Calculated properties

interstitial Ru in amorphous CaMgSi2O6 (charge state -1, ground-state site in each structural model, averaged over models) was studied in r2SCAN (remark: a learned potential made the glass), where its Bader partial charge of ruthenium equals -0.47 e and its M_tot equals 1 μB. A Ru atom (bonded to 6 C, and to 4 W of the surface) of intact adsorbed Ru(EtCp)2 on bare W(110) surface (surface coverage 0.88 nm⁻²) was studied in r²SCAN on r²SCAN+rVV10 geometries (remark: partly dissociated, with a bond stretched by over 18%), where its net Bader charge of the ruthenium atom in the ground state equals -0.05 e, its Q_Bader of Ru (final state, incl. core-hole charge) equals -0.30 e and its adsorbate's uptake of Bader electrons in response to core ionisation (overstates the charge transfer) equals 1.07. A surface Ru atom (bonded to H and 9 Ru; level with the adsorbate-free surface's top heavy atom; one of 2 alike) beside intact adsorbed Ta(NtBu)(NEt2)3 on bare Ru(0001) surface (surface coverage 0.63 nm⁻²) was studied in r²SCAN on r²SCAN+rVV10 geometries, where its net Bader charge of the ruthenium atom in the ground state equals -0.01 e and its Q_Bader of Ru (final state, incl. core-hole charge) equals -0.29 e. Vacancy-mediated ruthenium diffusion in Ni3Si in Pm-3m, cubic (substituting for Ni, as a complex with a vacant Ni site) was studied in r2SCAN, where its Q_Bader(Ru), lowest-energy state equals -0.56 e, its local magnetic moment on Ru in the most stable configuration equals 0.11 μB, its ground-state relaxation volume equals 1.6 Å^3, its shortest Ru-Si distance in the lowest-energy state equals 2.46 Å and its shortest Ru-Ni distance in the lowest-energy state equals 2.51 Å.